elementary step AlH3F* + RuF4* → RuHF4* + AlH2F* on Al/Ru-terminated RuAl(110); rev-vdW-DF2 (remark: this method missed its lab check; the path may rise further; only an estimate, as no saddle converged; further bonds break past the saddle); activation barrier with respect to the separately adsorbed reactants: 0.32 eV
Ni(CH3)Cl* + H* -> NiCl* + CH4* on Ni (111); optB88-vdW//rev-vdW-DF2 (remark: the same calculation in rev-vdW-DF2 missed its lab check; the saddle is only one stage's, and another may be higher; DFT didn't follow the whole path); activation barrier with respect to the separately adsorbed reactants: 0.55 eV
the reaction SiCl* + H* → HCl* + Si* on Co(0001); rev-vdW-DF2 (remark: this method missed its lab check; the path's real top is probably higher; only an estimate, as no saddle converged); activation barrier with respect to the separately adsorbed reactants: 1.89 eV
the reaction Rh(EtCp)(CO)2* + O* → Rh(CO)2* + cyclo[C(CH2CH3)(O)CHCHCHCH]* on Rh(111) precovered with 7.6 O per nm², 1.57 nm² cell; r2SCAN+rVV10//rev-vdW-DF2 (remark: the same calculation in rev-vdW-DF2 missed its lab check on clean surfaces' barriers; the layer rearranges into a higher form than its reference, and a lower one may exist; the layer has a lower arrangement that the search missed; the barrier may be too high, as the path starts above the reactants' lowest state; the search may have missed a lower arrangement of the layer; the path may rise further; the barrier may be too low, as DFT didn't follow the whole path; a lower path may have been missed; only an estimate, as no saddle converged; the slab's lower magnetic state isn't used); activation barrier with respect to the separately adsorbed reactants: 3.13 eV